We ran PBEsol ΔSCF on r²SCAN geometries on C on Si's site next to interstitial Ni in diamond cubic Si [Fd-3m] (charge 0, atom: Ni with 7 Si at 2.26 to 2.92 Å, part of the defect) (remark: such values missed their lab check, which had only other elements; one k-point can split like atoms by about 0.3 eV) and found that its Ni 2p core-level binding energy shift relative to interstitial Ni in charge state 0 is 0.13 eV.